Computed values

Q: What does r2SCAN give for the Sr-Pt-Au-Al compound Sr2PtAu3Al4 (P-4m2, No. 115)?
A: The unscreened Drude plasma energy is 4.89 eV, the minimum Drude plasma frequency over polarization directions is 3.45 eV, the lowest plasmon energy is 12.19 eV, the quasi-static Q_LSPR (−ε1/ε2) at 633 nm is 0.73, the solar absorptivity of the opaque material is 30 % and the T_vis of a 10 nm film is 29 %.

Q: What does r2SCAN with spin–orbit coupling give for NaTaF6 (Fm-3m)?
A: The spin-orbit-induced spin splitting in the valence band is 0.00 meV, the linear-in-k valence-band spin-splitting parameter is 0.00 eV Å, the conduction-band split-off energy is 0.49 eV, the conduction-band spin splitting is 0.00 meV and the spin-splitting strength α in the conduction band is 0.00 eV Å.

Task: estimate the r2SCAN result for the Mössbauer signal from 99Ru nuclei in barium ruthenium oxide BaRu2O8 (C2/m, No. 12).
Answer: isomer shift (IS) at the Ru site relative to Ru metal 0.75 mm/s, Mössbauer quadrupole coupling of ruthenium -0.53 mm/s, ruthenium electric field gradient (Vzz) -6.78 ×10²¹ V/m² and EFG asymmetry parameter η at the Ru site 0.56

Q: What does r2SCAN give for Pd3NiZrHf2As4 (Pm, No. 6)?
A: The N(EF) with SOC is 0.11 per eV per atom.

Task: estimate the r2SCAN result for Sc8Ge3Te4Se (R-3m, No. 166).
Answer: mean imaginary part of the interband dielectric function from 800 to 2500 nm 7.2

Q: What does r2SCAN give for the lanthanum silver silicide La2AgSi2 (C2/m, No. 12)?
A: The single-crystal elastic constant C46 is -4.8 GPa.

Q: What does r2SCAN+U+rVV10 give for the potassium silver manganese bromide KAg2MnBr6 (P1, No. 1)?
A: The hole eff. mass (2° from [110]) is 0.73 m_e, the hole eff. mass (19° from [1−10]) is 12 m_e and the valence-band hole effective mass at an angle of 16° to c is 38 m_e.

Q: What does r2SCAN give for PrAg2Si2 (I4/mmm)?
A: The bare plasma frequency ωpl is 4.45 eV, the rms Fermi velocity ⟨v_F²⟩^(1/2) is 7.90 ×10⁵ m/s, the ρλ is 20.6 ×10⁻¹⁶ Ω m², the lowest Drude plasma frequency is 4.17 eV, the plasma frequency along the direction where it is highest is 4.58 eV and the ρ0λ along the best axis is 19.8 ×10⁻¹⁶ Ω m².

Q: What does r2SCAN give for the yttrium aluminum silicide Y3AlSi3 (Cmcm, No. 63) (remark: metallic, and in good metals electrons carry most of the heat)?
A: The K/G is 1.39, the longitudinal speed of sound is 6.48 km/s, the transverse speed of sound is 3.92 km/s, the average sound speed v_avg is 4.33 km/s, the ΘD is 470 K and the κ_min is 1.1 W m⁻¹ K⁻¹.

Task: estimate the r2SCAN+rVV10 result for Cs2TeAt6 (Fm-3m).
Answer: energy above the convex hull 0.0 meV/atom, mass density 6.43 g/cm^3 and E_form (SOC) -0.730 eV per atom

Q: What does r2SCAN give for the scandium cobalt silicide ScCo4Si2 (P42/mnm, No. 136)?
A: The scandium 3d density of states at the Fermi energy per eV per scandium atom is 0.55, the cobalt 3d density of states at the Fermi energy per eV per cobalt atom is 0.82 and the silicon 3p density of states at the Fermi energy per eV per silicon atom is 0.26.

Task: estimate the r2SCAN result for Sr2IrPtSn4 (Amm2).
Answer: worst-axis resistivity scaling figure of merit ρ0 × λ 24.6 ×10⁻¹⁶ Ω m²

Q: What does r2SCAN give for RhSi3P2 (P1, No. 1)?
A: The electron effective mass is 0.35 m_e.

Task: estimate the r2SCAN result for CoIrGa2 (Fm-3m).
Answer: spectral reflectance R(λ) at 450 nm 47 %, spectral reflectance R(λ) at 550 nm 54 %, spectral reflectance R(λ) at 633 nm 59 % and spectral reflectance R(λ) at 650 nm 58 %

Measurements on Cu2BaGeS4 (trigonal) find a density of 4.473 g/cm³ (from lattice parameters, X-ray).
Task: estimate the r2SCAN result for Cu2BaGeS4 (I-42m, No. 121) (remark: elastically unstable).
Answer: mass density 4.50 g/cm^3

Q: What does r2SCAN with spin–orbit coupling give for the Zr-V-Al compound Zr2VAl (P4/mmm, No. 123)?
A: The MAE density is 0.076 MJ/m³, the magnetocrystalline energy is 0.036 meV per magnetic atom, the anisotropy field is 0.67 T, the dimensionless magnetic hardness (κ) is 1.08, the upper bound on (BH)_max is 16 kJ/m³ and the total spin magnetisation (μ₀M_spin) is 0.29 T.